crystal & space group & case & functional & result \\
\hline
ReTe$_{4}$Ti & P$\bar{6}$m2, #187 & under 4 GPa & DFT (LDA) & volume 23.0 Å^3/atom \\
rhombohedral antimony & R$\bar{3}$m, #166 & [0001]–[1$\bar{1}$00] shear strain: +2.25% & PET-OMat-S (machine-learned potential) & lowest optical-branch frequency at the BZ center (negative for an imaginary mode) 110.8 cm-1 \\